Simulation summary

[r²SCAN] Sr3AlN3 [P63/m]: rms displacement along one axis at 0 K (Sr) = 0.041 Å, rms displacement along one axis at 0 K (Al) = 0.047 Å, rms displacement along one axis at 0 K (N) = 0.061 Å
[r²SCAN+rVV10] hexagonal Cs6K3GaSb4 [P63/mmc]: rms displacement along one axis at 0 K (Cs) = 0.053 Å, rms displacement along one axis at 0 K (K) = 0.068 Å, rms displacement along one axis at 0 K (Ga) = 0.049 Å, rms displacement along one axis at 0 K (Sb) = 0.047 Å
[r²SCAN+U] monoclinic AgNiF6 [P21/c]: rms displacement along one axis at 0 K (Ag) = 0.034 Å, rms displacement along one axis at 0 K (Ni) = 0.038 Å, rms displacement along one axis at 0 K (F) = 0.064 Å
[r²SCAN+U] monoclinic FeB4O7 [P21/m]: rms displacement along one axis at 0 K (Fe) = 0.041 Å, rms displacement along one axis at 0 K (B) = 0.048 Å, rms displacement along one axis at 0 K (O) = 0.048 Å
[r²SCAN+rVV10] orthorhombic BaAg2Se2 [Pnma]: rms displacement along one axis at 0 K (Ag) = 0.051 Å, rms displacement along one axis at 0 K (Ba) = 0.043 Å, rms displacement along one axis at 0 K (Se) = 0.047 Å
[r²SCAN] monoclinic Ca2Si9B36C [Cm]: rms displacement along one axis at 0 K (Ca) = 0.047 Å, rms displacement along one axis at 0 K (Si) = 0.044 Å, rms displacement along one axis at 0 K (B) = 0.052 Å, rms displacement along one axis at 0 K (C) = 0.048 Å
[r²SCAN] cubic Lu3Au3Sb4 [I-43d]: rms displacement along one axis at 0 K (Lu) = 0.037 Å, rms displacement along one axis at 0 K (Au) = 0.035 Å, rms displacement along one axis at 0 K (Sb) = 0.036 Å
[r²SCAN] orthorhombic calcium zirconium sulfide (CaZrS3) [Pnma]: rms displacement along one axis at 0 K (Ca) = 0.054 Å, rms displacement along one axis at 0 K (Zr) = 0.038 Å, rms displacement along one axis at 0 K (S) = 0.050 Å
[r²SCAN] cubic palladium diphosphide (PdP2) [Pa-3]: rms displacement along one axis at 0 K (Pd) = 0.031 Å, rms displacement along one axis at 0 K (P) = 0.043 Å
[r²SCAN] monoclinic FeRh2Se4 [C2/m]: rms displacement along one axis at 0 K (Fe) = 0.051 Å, rms displacement along one axis at 0 K (Rh) = 0.035 Å, rms displacement along one axis at 0 K (Se) = 0.040 Å
[r²SCAN] rhombohedral In6ReO12 [R-3]: rms displacement along one axis at 0 K (In) = 0.035 Å, rms displacement along one axis at 0 K (Re) = 0.026 Å, rms displacement along one axis at 0 K (O) = 0.058 Å
[r²SCAN] Zn2PtO4 [Imma]: rms displacement along one axis at 0 K (Zn) = 0.041 Å, rms displacement along one axis at 0 K (Pt) = 0.025 Å, rms displacement along one axis at 0 K (O) = 0.051 Å
[r²SCAN+U] rhombohedral LiMn3(HSeO3)6(SeO3)2 [R-3]: rms displacement along one axis at 0 K (Li) = 0.096 Å, rms displacement along one axis at 0 K (Mn) = 0.042 Å, rms displacement along one axis at 0 K (H) = 0.129 Å, rms displacement along one axis at 0 K (Se) = 0.043 Å, rms displacement along one axis at 0 K (O) = 0.066 Å
[r²SCAN] AgCuIn2S4 [I-42m]: rms displacement along one axis at 0 K (Ag) = 0.055 Å, rms displacement along one axis at 0 K (Cu) = 0.056 Å, rms displacement along one axis at 0 K (In) = 0.042 Å, rms displacement along one axis at 0 K (S) = 0.053 Å
[r²SCAN+U] SrMn2F6 [P-31m]: rms displacement along one axis at 0 K (Sr) = 0.043 Å, rms displacement along one axis at 0 K (Mn) = 0.047 Å, rms displacement along one axis at 0 K (F) = 0.070 Å
[r²SCAN] trigonal CaZn7O8 [P3m1]: rms displacement along one axis at 0 K (Ca) = 0.052 Å, rms displacement along one axis at 0 K (Zn) = 0.043 Å, rms displacement along one axis at 0 K (O) = 0.056 Å